{"compound": "Cd", "space_group": "Fm-3m", "system": "(001) surface, 9.0 Å film", "method": "PBE+D3(BJ)+SOC", "remark": "doubtful", "density of electronic states g(E) within roughly 0.2 eV on either side of the Fermi level [states/eV per atom]": 0.383}
{"compound": "(110) Li2PdGa surface", "space_group": "F-43m", "system": "8.5 Å thick layer", "method": "PBEsol", "density of electronic states g(E) within roughly 0.2 eV on either side of the Fermi level [states/eV per atom]": 0.410}
{"compound": "(001) Al2Cu surface", "space_group": "P2/m", "system": "19.7 Å thick layer", "method": "r²SCAN", "density of electronic states g(E) within roughly 0.2 eV on either side of the Fermi level [states/eV per atom]": 0.314}
{"compound": "MgPt2Al", "space_group": "P21", "method": "rev-vdW-DF2", "density of electronic states g(E) within roughly 0.2 eV on either side of the Fermi level [states/eV per atom]": 0.404}
{"compound": "Pd3PtTe4", "system": "film, in (10-10) orientation,, about 7 Å thick, with selenium in place of the outermost tellurium", "method": "LDA", "density of electronic states g(E) within roughly 0.2 eV on either side of the Fermi level [states/eV per atom]": 0.666}
{"compound": "Hf3C2N", "space_group": "I4/mmm", "system": "(001) surface, 6.9 Å film", "method": "WC", "density of electronic states g(E) within roughly 0.2 eV on either side of the Fermi level [states/eV per atom]": 0.211}
{"compound": "YCl", "space_group": "R-3m", "system": "sheet, 1 layer", "method": "LDA", "density of electronic states g(E) within roughly 0.2 eV on either side of the Fermi level [states/eV per atom]": 1.499}
{"compound": "PtSSe", "space_group": "P21/m", "method": "LDA", "remark": "doubtful", "density of electronic states g(E) within roughly 0.2 eV on either side of the Fermi level [states/eV per atom]": 0.179}
{"compound": "Al", "system": "(110) film, about 7 Å thick, with In for the outermost Al", "method": "r²SCAN", "density of electronic states g(E) within roughly 0.2 eV on either side of the Fermi level [states/eV per atom]": 0.480}
{"compound": "(100) NbTi surface", "space_group": "Cmmm", "system": "6.4 Å thick layer", "method": "rev-vdW-DF2", "density of electronic states g(E) within roughly 0.2 eV on either side of the Fermi level [states/eV per atom]": 1.398}
{"compound": "Li3Au", "space_group": "Fm-3m", "system": "(110) surface, 13.2 Å film", "method": "PBEsol", "density of electronic states g(E) within roughly 0.2 eV on either side of the Fermi level [states/eV per atom]": 0.348}
{"compound": "TaNbS4", "space_group": "Cm", "system": "sheet, 2 layers", "method": "PBE", "density of electronic states g(E) within roughly 0.2 eV on either side of the Fermi level [states/eV per atom]": 0.736}
{"compound": "(010) Y2Re2AlSb surface", "space_group": "Amm2", "system": "6.3 Å thick layer", "method": "PBEsol", "density of electronic states g(E) within roughly 0.2 eV on either side of the Fermi level [states/eV per atom]": 0.727}
{"compound": "(010) Pt2GeSi surface", "space_group": "Pmc21", "system": "17.9 Å thick layer", "method": "LDA", "density of electronic states g(E) within roughly 0.2 eV on either side of the Fermi level [states/eV per atom]": 0.368}
{"compound": "Hf4NbC3N2", "space_group": "Imm2", "method": "r²SCAN", "density of electronic states g(E) within roughly 0.2 eV on either side of the Fermi level [states/eV per atom]": 0.247}
{"compound": "Be3Cu", "space_group": "C2/m", "method": "LDA", "density of electronic states g(E) within roughly 0.2 eV on either side of the Fermi level [states/eV per atom]": 0.156}
{"compound": "copper(II) oxide", "space_group": "P42/mmc", "method": "revPBE+D3(BJ)", "density of electronic states g(E) within roughly 0.2 eV on either side of the Fermi level [states/eV per atom]": 0.549, "average Fermi velocity [10⁵ m/s]": 2.994}
{"compound": "SrAg2Si2", "space_group": "I4/mmm", "method": "PBEsol", "density of electronic states g(E) within roughly 0.2 eV on either side of the Fermi level [states/eV per atom]": 0.282}
{"compound": "GaSbP6", "space_group": "R3m", "method": "LDA", "density of electronic states g(E) within roughly 0.2 eV on either side of the Fermi level [states/eV per atom]": 0.196}
{"compound": "(10-10) WMoC2 surface", "space_group": "P-3m1", "system": "5.1 Å thick layer", "method": "PBE", "density of electronic states g(E) within roughly 0.2 eV on either side of the Fermi level [states/eV per atom]": 0.691}
{"compound": "TiGa3", "system": "film, in (100) orientation,, approximately 8 Å thick", "method": "PBE", "density of electronic states g(E) within roughly 0.2 eV on either side of the Fermi level [states/eV per atom]": 0.723}
{"compound": "(100) Hf6CN5 surface", "space_group": "C2/m", "system": "13.5 Å thick layer", "method": "AM05", "density of electronic states g(E) within roughly 0.2 eV on either side of the Fermi level [states/eV per atom]": 0.245}
{"compound": "NiCu2", "system": "film, in (010) orientation,, approximately 11 Å thick", "method": "WC", "density of electronic states g(E) within roughly 0.2 eV on either side of the Fermi level [states/eV per atom]": 0.776}
{"compound": "PtNiGeSi", "space_group": "P21/m", "system": "(010) surface, 5.4 Å film", "method": "PBE", "density of electronic states g(E) within roughly 0.2 eV on either side of the Fermi level [states/eV per atom]": 0.582}